DFT results

HSE06-D3(BJ)//r2SCAN+rVV10 predicts that the etch step (*Si)2(*SiH)SiH + H2O(g) + H2O(g) → (*Si)2SiH(OH) + *SiH2 + H2O(g) (H2O breaking the Si-Si dimer bond, with a second H2O as the proton's relay) on dimer-reconstructed Si(100)-(2×1) surface with each dimer atom capped by one H (surface unit cell of 1.18 nm²) (remark: r2SCAN+rVV10 missed its lab check on barriers) has an intrinsic activation energy (relative to the adsorbed reactant) of 1.23 eV and a maximum energy climb along the path through desorption, from any state to a later one of 1.23 eV.
HSE06-D3(BJ)//r2SCAN+rVV10 gives the reaction B-O-H* + SiCl4 → B-O-SiCl3* + HCl (next cycle's ligand exchange; following O-H* + BCl3 → O-BCl2* + HCl and then O-BCl2* + H2O → O-BCl(OH)* + HCl and then O-BCl(OH)* + H2O → O-B(OH)2* + HCl; the grafted B is bonded to one O of the surface) on α-cristobalite SiO2(101) with 4.9 single silanols per nm² (1.63 nm² cell) (remark: r2SCAN+rVV10 missed its lab check on barriers) an E_a (from the adsorbed state) of 1.18 eV, a saddle-point energy relative to the reactant asymptote of 0.66 eV, a backward activation energy from the adsorbed product complex of 1.22 eV and a largest energy rise from any state to any later state along the reaction coordinate, including product desorption of 1.18 eV.
RPBE//r2SCAN+rVV10 predicts that the etch step PF3(g) → F (on 1 Si) + PF2 (on 1 N and 1 Si) (PF3 breaking its P-F bond) on pristine (0001) facet of β-phase Si3N4 (1.50 nm² supercell) (remark: not checked against measurements; a barrierless path may exist; the path starts from an adduct; the saddle covers only a later part of the step; the surface is metastable, as it has a lower form) has an energy barrier from the adsorbed reactants to the transition state of 0.10 eV and a saddle-point energy relative to the separated-reactant asymptote of -0.64 eV.
rev-vdW-DF2//r2SCAN+rVV10 predicts that the etch step (*Ge)2(*GeBr)GeBr + HF(g) → (*Ge)2GeBrF + *GeHBr (HF breaking the Ge-Ge dimer bond) on bromine-passivated Ge(100)-2×1 surface with one bromine atom on each dimer atom (1.28 nm² supercell) (remark: r2SCAN+rVV10 missed its lab check on barriers) has an energy barrier from the adsorbed reactants to the transition state of 1.69 eV, a saddle-point energy relative to the separated-reactant asymptote of 1.46 eV, an E_a,rev of 0.90 eV and an effective activation energy E_a,eff (greatest rise from any state to any later state) of 1.69 eV.